Computed values

Compound & System & Functional & Remark & Result \\
\hline
aqueous complex formation ([Y(HO$_2$)(H$_2$O)$_6$]^2+ + HO$_2$^- = [Y(HO$_2$)$_2$(H$_2$O)$_5$]^+ + H$_2$O) & ligand, in any protonation state: peroxide & r2SCAN-D4/SMD//B3LYP-D4 with no outer waters & the same calculation in ωB97M-V/SMD missed its lab check; the method's mean absolute error on like measurements is 8.8 log units & log10 of the stability constant at 25 °C 10.9 \\
[Ru(H$_2$O)$_6$]³⁺(aq) + C$_3$H$_6$NO$_2$⁻(aq) ⇌ [Ru(C$_3$H$_6$NO$_2$)(H$_2$O)$_4$]²⁺(aq) + 2 H$_2$O & ligand, in any protonation state: L-alaninate & r2SCAN-D4/SMD//B3LYP-D4 with 12 explicit outer waters & the same calculation in ωB97M-V/SMD missed its lab check; the method's mean absolute error on like measurements is 1.9 log units & log10 of the stability constant at 25 °C 16.2 \\
reaction [Co(H$_2$PO$_4$)(H$_2$O)$_5$]⁺ + H$_2$PO$_4$⁻ ⇌ [Co(H$_2$PO$_4$)$_2$(H$_2$O)$_4$] + H$_2$O in water & ligand, in any protonation state: phosphate & LC-ωPBE-D3(BJ)/SMD//B3LYP-D4 with no outer waters & the same calculation in ωB97M-V/SMD missed its lab check; the method's mean absolute error on like measurements is 8.8 log units & log10 of the stability constant at 25 °C 7.8 \\
ligand exchange [Cu(H$_2$O)$_6$]²⁺ + C$_5$H$_7$NO$_4$²⁻ ⇄ [Cu(C$_5$H$_7$NO$_4$)(H$_2$O)$_3$]⁰ + 3 H$_2$O in aqueous medium & ligand, in any protonation state: L-glutamate & r2SCAN-D4/SMD//B3LYP-D4 with 12 explicit outer waters & the same calculation in ωB97M-V/SMD missed its lab check; the method's mean absolute error on like measurements is 1.9 log units & log10 of the stability constant at 25 °C 11.9 \\
the aqueous equilibrium [Co(H2O)6]³⁺ + NH3 ⇌ [Co(NH3)(H2O)5]³⁺ + H2O & - & r2SCAN-D4/SMD//B3LYP-D4 with no outer waters & the same calculation in ωB97M-V/SMD missed its lab check; the method's mean absolute error on like measurements is 8.8 log units & log10 of the stability constant at 25 °C 12.0 \\
NH$_3$ binding to [Ru(NH$_3$)(H$_2$O)$_5$]³⁺ in water (giving [Ru(NH$_3$)$_2$(H$_2$O)$_4$]³⁺ + H$_2$O) & - & LC-ωPBE-D3(BJ)/SMD//B3LYP-D4 with no outer waters & the same calculation in ωB97M-V/SMD missed its lab check; the method's mean absolute error on like measurements is 8.8 log units & log10 of the stability constant at 25 °C 12.3 \\
ligand substitution [Pd(H$_2$O)$_4$]²⁺ + SO$_4$²⁻ ⇄ [Pd(SO$_4$)(H$_2$O)$_3$]⁰ + H$_2$O in aqueous medium & ligand, in any protonation state: sulfate & ωB97M-V/SMD//B3LYP-D4 with 12 explicit outer waters plus a DLPNO-CCSD(T) correction found without them & the same calculation in ωB97M-V/SMD missed its lab check; the method's mean absolute error on like measurements is 2.3 log units; a structure keeps a stray imaginary mode & log10 of the stability constant at 25 °C 9.8 \\
aqueous complexation reaction [Zn(H$_2$O)$_6$]2+ + NH$_2$OH = [Zn(NH$_2$OH)(H$_2$O)$_5$]2+ + H$_2$O & ligand, in any protonation state: hydroxylamine & ωB97M-V/SMD//B3LYP-D4 with 12 explicit outer waters & this method missed its lab check; the method's mean absolute error on like measurements is 1.8 log units & log10 of the stability constant at 25 °C 1.6; standard Gibbs free energy of reaction at 25 °C -8.9 kJ mol⁻¹ \\
formation of [Cu(CH$_2$N$_5$)(H$_2$O)] and 3 H$_2$O from [Cu(H$_2$O)$_4$]⁺ and CH$_2$N$_5$⁻ in aqueous solution & ligand, in any protonation state: 5-aminotetrazolate & r2SCAN-D4/SMD//B3LYP-D4 with no outer waters & the same calculation in ωB97M-V/SMD missed its lab check; the method's mean absolute error on like measurements is 8.8 log units & log10 of the stability constant at 25 °C 11.9 \\
binding of I⁻ to [AuI(H$_2$O)] in water to give [AuI$_2$]⁻ and H$_2$O & - & LC-ωPBE-D3(BJ)/SMD//B3LYP-D4 with no outer waters & the same calculation in ωB97M-V/SMD missed its lab check; the method's mean absolute error on like measurements is 8.8 log units & log10 of the stability constant at 25 °C 14.7 \\
ligand exchange [Al(H$_2$O)$_6$]³⁺ + F⁻ → [AlF(H$_2$O)$_5$]²⁺ + H$_2$O in water & - & PBE0-D3(BJ)/SMD//B3LYP-D4 with no outer waters & the same calculation in ωB97M-V/SMD missed its lab check; the method's mean absolute error on like measurements is 8.8 log units & log10 of the stability constant at 25 °C 25.7 \\
aqueous complexation of [In(H$_2$O)$_6$]³⁺ with the dianion C$_4$H$_4$O$_6$²⁻ yielding [In(C$_4$H$_4$O$_6$)(H$_2$O)$_4$]⁺ plus 2 H$_2$O & ligand, in any protonation state: L-tartrate & PBE0-D3(BJ)/SMD//B3LYP-D4 with 12 explicit outer waters & the same calculation in ωB97M-V/SMD missed its lab check; the method's mean absolute error on like measurements is 2.2 log units & log10 of the stability constant at 25 °C 5.2 \\